Simulation summary

aqueous [Sn(CH2N5)(CH3N5)(OH)], distorted trigonal pyramidal, singlet, ligand bound by 2 ring N, protonated at ring N; ligand, in any protonation state: 5-aminotetrazolate
functional: B3LYP-D4/C-PCM with no outer waters
N–H bond length of the H with the most positive partial charge: 1.021 Å
zero-point energy (ZPE): 343.0 kJ mol⁻¹
coordination number of Sn: 3